Computed values

A vacancy–H defect pair ($\mathrm{v_{As}}$–$\mathrm{H_{i}}$) in GaAs (net magnetization 0 μB (q = +2), 1 μB (q = +1), metastable geometry for q = +1) was studied in DD-r2SCAN (remark: one charge is never the lowest (negative U)), where its mass-weighted atomic displacement between the relaxed +2 and +1 charge states equals 5.44 amu^½ Å and its ΔR$_{max}$ between charge states +2 and +1 equals 0.58 angstrom.
Substitutional Cr on the Al site (CrAl) in AlN (overall spin moment 3 μB when the defect charge is 0, 4 μB when it is -1) was studied in DD-r2SCAN, where its mass-weighted atomic displacement between the relaxed 0 and -1 charge states equals 1.08 amu^½ Å and its ΔR$_{max}$ between charge states 0 and -1 equals 0.13 angstrom.
Hf on Ga's site next to a vacancy of Ga in beta-Ga2O3 in C2/m (on the Ga site with 4 O neighbours at a mean 1.84 Å and the Ga site with 4 O neighbours at a mean 1.84 Å, net spin 1 μB at charge -1 and 0 μB at charge -2, in a metastable form at charge -2) was studied in HSE06 (remark: it has rearranged away from the named sites; one charge is never the lowest (negative U)), where its mass-weighted atomic displacement between the relaxed -1 and -2 charge states equals 2.65 amu^½ Å and its ΔR$_{max}$ between charge states -1 and -2 equals 0.18 angstrom.
Within r2SCAN, an Al–H defect pair ($\mathrm{Al_{Si}}$–$\mathrm{H_{i}}$) in low quartz (SiO$_{2}$) (overall spin moment 0 μB when the defect charge is 0, 1 μB when it is -1) (remark: one charge is never the lowest (negative U)) is found to have a mass-weighted atomic displacement between the relaxed 0 and -1 charge states of 3.71 amu^½ Å and a ΔR$_{max}$ between charge states 0 and -1 of 1.42 angstrom.
An In–vacancy defect pair (InGa–VGa) in GaN (overall spin moment 1 μB when the defect charge is -2, 0 μB when it is -3) was studied in r2SCAN, where its mass-weighted atomic displacement between the relaxed -2 and -3 charge states equals 1.43 amu^½ Å and its ΔR$_{max}$ between charge states -2 and -3 equals 0.08 angstrom.
Substitutional Cu on the Si site (CuSi) in orthorhombic Si$_{2}$N$_{2}$O in #36 (overall spin moment 3 μB when the defect charge is 0, 2 μB when it is -1) was studied in HISS, where its mass-weighted atomic displacement between the relaxed 0 and -1 charge states equals 1.66 amu^½ Å and its ΔR$_{max}$ between charge states 0 and -1 equals 0.13 angstrom.
Interstitial C next to interstitial O in 4H-SiC in P63mc (net spin 0 μB at charge +2 and 1 μB at charge +1) was studied in r2SCAN, where its mass-weighted atomic displacement between the relaxed +2 and +1 charge states equals 0.71 amu^½ Å and its ΔR$_{max}$ between charge states +2 and +1 equals 0.08 angstrom.
Within r2SCAN, a N–vacancy defect pair (NO–VO) in α-Al$_{2}$O$_{3}$ in #167 (net magnetization 0 μB (q = +3), 1 μB (q = +2), metastable geometry for q = +3) (remark: one charge would lose its carrier to a band) is found to have a mass-weighted atomic displacement between the relaxed +3 and +2 charge states of 3.87 amu^½ Å and a ΔR$_{max}$ between charge states +3 and +2 of 0.63 angstrom.